DFT results

[DFT-PBEsol] wurtzite Al0.67Sc0.33N containing 8.33 at.% lutetium relative to total cations, stress-free, one quasi-random Al28Sc16Lu4N48 cell: static dielectric constant perpendicular to c at fixed strain = 10.38, static dielectric constant along c at fixed strain = 14.79